Simulation summary

- Li2VTeO6 (Pnn2, no. 34): r2SCAN principal component of the electric field gradient at the vanadium site 10.2 ×10²¹ V/m², asymmetry parameter of the electric field gradient at V 0.12, magnitude of the V quadrupole coupling constant 12.8 MHz, frequency of the uppermost V NQR line 2.75 MHz, principal component of the electric field gradient at the tellurium site -4.18 ×10²¹ V/m², asymmetry parameter of the electric field gradient at Te 0.23
- NaScPo2 (R-3m, no. 166): r²SCAN+rVV10 principal component of the electric field gradient at the sodium site -0.102 ×10²¹ V/m², asymmetry parameter of the electric field gradient at Na 0.00, magnitude of the Na quadrupole coupling constant 0.257 MHz, frequency of the uppermost Na NQR line 0.129 MHz, principal component of the electric field gradient at the scandium site -0.41 ×10²¹ V/m², asymmetry parameter of the electric field gradient at Sc 0.00
- TmAgSe2 (P212121, no. 19): r2SCAN principal component of the electric field gradient at the silver site 6.66 ×10²¹ V/m², asymmetry parameter of the electric field gradient at Ag 0.19
- Ti2RhGa (Cmmm, no. 65): r2SCAN principal component of the electric field gradient at the titanium site 2.32 ×10²¹ V/m², asymmetry parameter of the electric field gradient at Ti 0.49, magnitude of the Ti quadrupole coupling constant 13.9 MHz, frequency of the uppermost Ti NQR line 2.90 MHz, principal component of the electric field gradient at the rhodium site -2.99 ×10²¹ V/m², asymmetry parameter of the electric field gradient at Rh 0.00
- Ca3Ni2Sn4 (C2/m, no. 12): r2SCAN principal component of the electric field gradient at the nickel site 2.08 ×10²¹ V/m², asymmetry parameter of the electric field gradient at Ni 0.47, magnitude of the Ni quadrupole coupling constant 8.15 MHz, frequency of the uppermost Ni NQR line 4.22 MHz
- MgRh6SiAs3 (P-6m2): r2SCAN principal component of the electric field gradient at the magnesium site 0.02 ×10²¹ V/m², principal component of the electric field gradient at the silicon site -0.57 ×10²¹ V/m², asymmetry parameter of the electric field gradient at Si 0.00, principal component of the electric field gradient at the arsenic site -7.41 ×10²¹ V/m², asymmetry parameter of the electric field gradient at As 0.84, magnitude of the As quadrupole coupling constant 55.7 MHz
- InCr(BO3)2 (R-3): r²SCAN+U principal component of the electric field gradient at the indium site -3.89 ×10²¹ V/m², asymmetry parameter of the electric field gradient at In 0.00, magnitude of the In quadrupole coupling constant 72.6 MHz, frequency of the uppermost In NQR line 12.1 MHz, principal component of the electric field gradient at the chromium site -0.91 ×10²¹ V/m², asymmetry parameter of the electric field gradient at Cr 0.00
- BaLaMgRuO6 (I-4, no. 82): r2SCAN principal component of the electric field gradient at the barium site -6.15 ×10²¹ V/m², asymmetry parameter of the electric field gradient at Ba 0.05, magnitude of the Ba quadrupole coupling constant 35.1 MHz, frequency of the uppermost Ba NQR line 17.6 MHz, principal component of the electric field gradient at the lanthanum site -11.7 ×10²¹ V/m², asymmetry parameter of the electric field gradient at La 0.01